## a rearranged form of bare β-Si3N4(0001), after adsorbing 2.7 HF per nm², 1.50 nm² cell
r2SCAN+rVV10 results
remark: a rebuilt layer, which a real surface needn't reach; from a provisional projection
mean H-N ICOHP (added H bonded to 1 N): -8.82 eV
mean H-N bond order ICOBI (added H bonded to 1 N): 0.85